Simulation summary

YAu4Hg2 [I4/mmm] / MN12-L / optical reflectivity at a wavelength of 589 nm 64.62 % / refractive index at 589 nm 2.670 / extinction coefficient at 589 nm 4.089 / refractive index at 193 nm 1.121 / extinction coefficient at 193 nm 1.622
α-WB [I41/amd], +1.5% uniaxial strain along [100] / r2SCAN / optical reflectivity at a wavelength of 589 nm 62.92 % / refractive index at 589 nm 3.716 / extinction coefficient at 589 nm 4.225 / refractive index at 193 nm 2.395 / extinction coefficient at 193 nm 2.587
cadmium orthogermanate [I4/mmm] / r2SCAN / optical reflectivity at a wavelength of 589 nm 16.12 % / refractive index at 589 nm 2.340 / extinction coefficient at 589 nm 0.061 / refractive index at 193 nm 2.110 / extinction coefficient at 193 nm 0.503
Al2GaSb2As [I4mm] / LAK / optical reflectivity at a wavelength of 589 nm 60.45 % / refractive index at 589 nm 4.376 / extinction coefficient at 589 nm 3.918 / refractive index at 193 nm 0.930 / extinction coefficient at 193 nm 2.479
germanium diarsenide [Pa-3] / r2SCAN / optical reflectivity at a wavelength of 589 nm 55.78 % / refractive index at 589 nm 3.570 / extinction coefficient at 589 nm 3.377 / refractive index at 193 nm 1.076 / extinction coefficient at 193 nm 2.824
TaCo3 [P63/mmc] / WC / optical reflectivity at a wavelength of 589 nm 61.38 % / refractive index at 589 nm 4.852 / extinction coefficient at 589 nm 4.002 / refractive index at 193 nm 1.129 / extinction coefficient at 193 nm 2.688
ScPbIO6 [P312] / LDA / optical reflectivity at a wavelength of 589 nm 17.27 % / refractive index at 589 nm 2.420 / extinction coefficient at 589 nm 0.075 / refractive index at 193 nm 2.202 / extinction coefficient at 193 nm 1.264
wolframite-type manganese molybdate, constrained to the MgMoO4 lattice / PBEsol / optical reflectivity at a wavelength of 589 nm 23.14 % / refractive index at 589 nm 2.042 / extinction coefficient at 589 nm 1.172 / refractive index at 193 nm 1.657 / extinction coefficient at 193 nm 1.273 [lab value: unstrained MnMoO4 (C2/m): refractive index 2.11 (mean index, strongly birefringent)]
Co2PdGeSi2 [P4/mmm] / PBEsol / optical reflectivity at a wavelength of 589 nm 53.08 % / refractive index at 589 nm 2.395 / extinction coefficient at 589 nm 2.982 / refractive index at 193 nm 1.983 / extinction coefficient at 193 nm 2.925
mercuric oxide [R3m], constrained to the CdO lattice / PBEsol / optical reflectivity at a wavelength of 589 nm 24.51 % / refractive index at 589 nm 2.586 / extinction coefficient at 589 nm 0.918 / refractive index at 193 nm 1.957 / extinction coefficient at 193 nm 0.410 [lab value: unstrained HgO (montroydite, orthorhombic, Pnma): refractive index 2.5 (at 589 nm, single value)]
ordered NbMo0.5W0.5Se4 [Pm], under biaxial strain of +2% in the (001) plane, other dimensions fixed / rev-vdW-DF2 / optical reflectivity at a wavelength of 589 nm 40.94 % / refractive index at 589 nm 4.383 / extinction coefficient at 589 nm 0.843 / refractive index at 193 nm 1.322 / extinction coefficient at 193 nm 2.104
cubic lead zirconate [Pm-3m] / HSE06+BSE / optical reflectivity at a wavelength of 589 nm 20.97 % / refractive index at 589 nm 2.689 [lab value: PbZrO3 (Pbam): refractive index 2.18 (at 589 nm, middle principal value)]
HP-clinoenstatite magnesium metasilicate, +2% (100) biaxial strain / PBEsol / optical reflectivity at a wavelength of 589 nm 7.394 % / refractive index at 589 nm 1.747 / extinction coefficient at 589 nm 0.000 / refractive index at 193 nm 2.020 / extinction coefficient at 193 nm 0.169 [lab value: unstrained MgSiO3 (enstatite): refractive index 1.66 (at 589 nm, single listed value)]
PdO2F5 [P1], at 1 GPa / rev-vdW-DF2 / optical reflectivity at a wavelength of 589 nm 30.61 % / refractive index at 193 nm 0.196 / extinction coefficient at 193 nm 0.836
Ru6CoRh [Pm-3] / r2SCAN / optical reflectivity at a wavelength of 589 nm 75.67 % / refractive index at 589 nm 2.373 / extinction coefficient at 589 nm 5.256 / refractive index at 193 nm 0.729 / extinction coefficient at 193 nm 2.509
Mn3AuN [P-4m2], -3% (110) biaxial strain / PBEsol / optical reflectivity at a wavelength of 589 nm 56.26 % / refractive index at 589 nm 3.440 / extinction coefficient at 589 nm 3.427 / refractive index at 193 nm 1.563 / extinction coefficient at 193 nm 2.329
CoAg4Cu5 [P3m1] / r2SCAN / optical reflectivity at a wavelength of 589 nm 72.78 % / refractive index at 589 nm 1.227 / extinction coefficient at 589 nm 3.616 / refractive index at 193 nm 0.946 / extinction coefficient at 193 nm 1.497
AuAgPdSn [Ama2] / PBEsol / optical reflectivity at a wavelength of 589 nm 58.38 % / refractive index at 589 nm 2.431 / extinction coefficient at 589 nm 3.405 / extinction coefficient at 193 nm 1.843
ZnIn2SnSb4 [Fmm2] / PBEsol / optical reflectivity at a wavelength of 589 nm 40.92 % / refractive index at 589 nm 3.780 / extinction coefficient at 589 nm 1.657 / refractive index at 193 nm 0.736 / extinction coefficient at 193 nm 2.018
In5GaAs3Sb3 [Pmm2], -0.75% biaxial strain in the (100) plane / mBEEF / optical reflectivity at a wavelength of 589 nm 39.24 % / refractive index at 589 nm 3.915 / refractive index at 193 nm 0.943 / extinction coefficient at 193 nm 2.216
V5Ni [P63/mmc], constrained to the Ta5Ni lattice / PBEsol / optical reflectivity at a wavelength of 589 nm 63.45 % / refractive index at 589 nm 3.625 / extinction coefficient at 589 nm 4.276 / refractive index at 193 nm 0.580 / extinction coefficient at 193 nm 1.980
PbTe [Pm-3m] / TPSS / optical reflectivity at a wavelength of 589 nm 62.84 % / refractive index at 589 nm 4.369 / extinction coefficient at 589 nm 4.266 / refractive index at 193 nm 0.767 / extinction coefficient at 193 nm 2.038 [lab value: PbTe (rock salt, Fm-3m): refractive index 5.7 (300 K)]
Bi5SiS5 [C2/m] / r2SCAN / optical reflectivity at a wavelength of 589 nm 56.85 % / refractive index at 589 nm 3.682 / extinction coefficient at 589 nm 3.495 / refractive index at 193 nm 0.849 / extinction coefficient at 193 nm 1.351
ordered In0.25Ga0.75P0.25Sb0.75 [Amm2], +3% (100) biaxial strain / PBEsol / optical reflectivity at a wavelength of 589 nm 42.46 % / refractive index at 589 nm 4.073 / extinction coefficient at 589 nm 1.606 / refractive index at 193 nm 0.741 / extinction coefficient at 193 nm 2.179